crystal & symmetry & case & method & remark & result \\
\hline
hexagonal LaBr$_{3}$ & P6$_{3}$/m & - & DFT (PBE) & - & lowest optical phonon at the zone centre (negative if imaginary) 66.31 cm⁻¹ \\
O3-type CrKO$_{2}$ & - & - & DFT (PBEsol) & not the ground state & largest spin moment on one atom 2.833 μB \\
HfTaN2 & P-6m2 & on the lattice of HfMoN2 & WC & - & density of states within about 0.2 eV of the Fermi level 0.427 states/eV per atom; mean Fermi velocity 3.842 10⁵ m/s \\
Zr4Ge3Sn & P3m1 & - & SCAN & - & density of states within about 0.2 eV of the Fermi level 0.550 states/eV per atom \\